Computed values

With r²SCAN+D3(BJ)-ATM, we obtain for a substitutional Te impurity at the Br site (TeBr) in a sheet of CuC2NH2Br (25% Te doping) (remark: doubtful) a net spin magnetic moment per cell of 0.333 μ_B and a max. atomic spin moment ms of 0.079 μ_B.
Calculations on a neutral S-site vacancy (VS) (site 3 of 3) in WMoS3Te (space group R3m, #160) (24 atoms per supercell) with DFT (r2SCAN) yield a net spin magnetic moment per cell of 0.000 μ_B and a max. atomic spin moment ms of 0.000 μ_B.
Calculations on As substituting for S in CdHg2SSe2 (space group Cm) (1 in 6) with HISS (remark: doubtful) yield a net spin magnetic moment per cell of 1 μ_B.
With TASK, we obtain for Nb substituting for Cd in chalcopyrite CdGeAs2 (space group I-42d) (1 in 10) a net spin magnetic moment per cell of 1.074 μ_B and a max. atomic spin moment ms of 0.749 μ_B.